Calculated properties

With harmonic transition-state theory on rev-vdW-DF2, we obtain for Ta(CH$_{3}$O)$_{2}$(NH)* → Ta(CH$_{3}$O)$_{2}$* + NH* on TaN(10$\bar{1}$1) (ε phase, N-term.) (remark: this method missed its lab check on barriers) a log10 of the forward rate constant in s⁻¹ (200 °C) of 3.0, a log10 of the forward rate constant in s⁻¹ (300 °C) of 4.8, a log10 of the forward rate constant in s⁻¹ (400 °C) of 6.1 and a log10 of the backward rate constant in s⁻¹ (300 °C, per site at unit coverages) of 7.7.
Calculations on the reaction Ta(NMe2)5 → Ta(NMe2)4* + NMe2* (Ta(NMe2)5 = pentakis(dimethylamido)tantalum) at a full inhibitor layer of butanethiol (bound by BuSH → C4H9S* + ½ H2; 6.1 per nm²), less one molecule per cell, on bare Cu(111) (1.48 nm² cell) with optB88-vdW//r²SCAN+rVV10 (remark: not checked against measurements; a product has no bond to the surface, and might desorb; a surface atom is drawn up, over an unknown barrier) yield a reaction energy (from the separated reactants to the adsorbed products) of 1.29 eV.
With r²SCAN+rVV10//rev-vdW-DF2, we obtain for an adlayer of atomic Cl on Al/Ir-terminated IrAl(110) (1.02 nm² cell) (remark: not checked against measurements; lies above a mixture of thinner and denser layers in rev-vdW-DF2) a mean formation energy per adsorbate (10.8 per nm², against Cl2(g)) of -1.66 eV.
With r²SCAN molecular dynamics, we obtain for one impact of a neutral 25 eV Ar atom on rearranged form of amorphous SiO2 with F (incident along the normal, on a line that passes 0.81 Å from F at the top and 1.47 Å from Si 1.3 Å below the top, slab at 0 K) (remark: not checked against measurements; the total energy wasn't well conserved; one trajectory, not a mean; a learned potential made the glass) a kinetic energy of the reflected Ar of 0.74 eV and a share of its energy that the reflected Ar keeps of 3.0 %.
Calculations on the decomposition of chemisorbed or physisorbed CH$_{3}$NH$_{2}$ to surface-bound CH$_{2}$NH$_{2}$ and H on Co/Si-terminated CoSi(100) with rev-vdW-DF2 (remark: not checked against measurements) yield a reaction energy (each species adsorbed separately) of 0.40 eV.
With a collision-limit estimate on PBE0-D3(BJ), we obtain for the gas-phase reaction Ti(OMe)4(NMe3) → Ti(OMe)4 + NMe3 (remark: not checked against measurements; at the collision or kT/h limit) a log10 of an upper bound on the high-pressure rate constant in s⁻¹ (200 °C) of 13.0 and a log10 of an upper bound on the high-pressure rate constant in s⁻¹ (300 °C) of 13.1.
Calculations on the gas-phase reaction SiCl3(CH2CH2CH3) + SiH(OSiH3)3 → SiHCl2(CH2CH2CH3) + SiCl(OSiH3)3 (second reactant: a molecular model of a hydride; surface modeled: silica) with r²SCAN-D4//ωB97X-D3(BJ) (remark: not checked against measurements) yield an activation enthalpy at 298 K (from separated reactants, singlet path) of 158.5 kJ/mol.
Calculations on a surface Al atom (bonded to 6 Ni and 4 Al, and to C of the adsorbate; level with the adsorbate-free surface's top heavy atom) beside intact adsorbed CH2 on clean NiAl(110) surface (coverage = 1.08/nm2) with RPBE ΔSCF on r²SCAN+rVV10 geometries (remark: its lab check passed, but had no case like this) yield a core-level Al 2p3/2 binding-energy shift (relative to the substrate's own line) of 0.31 eV.
With harmonic transition-state theory on r²SCAN+rVV10//rev-vdW-DF2, we obtain for the formation of Hhfac* and NH$_{2}$NH* from hfac* and N$_{2}$H$_{4}$* on Rh(111) (Hhfac: hexafluoroacetylacetone (enol), hfac: hexafluoroacetylacetonate) (remark: the same calculation in rev-vdW-DF2 missed its lab check on barriers; the saddle has no imaginary mode on a rigid slab; a lower minimum lies just before the saddle; the slab's lower magnetic state isn't used) a log10 of the forward rate constant in s⁻¹ (200 °C, per site at unit coverages) of 13.0, a log10 of the forward rate constant in s⁻¹ (300 °C, per site at unit coverages) of 12.7 and a log10 of the forward rate constant in s⁻¹ (400 °C, per site at unit coverages) of 12.5.
With r²SCAN, we obtain for interfacial Pt in the Cu(111)/N-TiN(111) coincidence interface (N-terminated TiN) (solute on an Cu site 0.8 Å from the interface, one per 0.66 nm², 4:3 cell match, 30° rotation, TiN strain -2.4% and -2.4%) (remark: not checked against measurements; an idealized interface, with no sites tried inside the TiN) a segregation energy from a substitutional site in bulk Cu (negative if bound) of 0.97 eV.
Calculations on the Ca-Pd-Ag compound Ca$_{2}$Pd$_{2}$Ag (Immm) (structure optimized with r2SCAN, axes chosen so that c > b > a) with r²SCAN yield a mean Fermi velocity of 8.12 ×10⁵ m/s.
Calculations on SF$_{6}$ adsorbate on a free graphene layer (molecular adsorption, coverage 0.77 nm⁻²) with r²SCAN+rVV10 yield a shortest nonbonded distance from adsorbate F to surface C of 3.25 Å and a largest change in S-F bond length on adsorption of -0.001 Å.